Calculated properties

formula & space group & method & volume [Å³ per atom] \\
\hline
orthorhombic Sn2Cu3Ag3 & #25 & DFT-PBEsol & 16.1 \\
orthorhombic Zr2InTlO6 & #38 & SevenNet-0 (machine-learned potential) & 15.1 \\
V2TlO4 & Pnma & PBE+U & 14.2 \\
tetragonal Y2O2Se & #139 & DFT (LDA) & 16.7 \\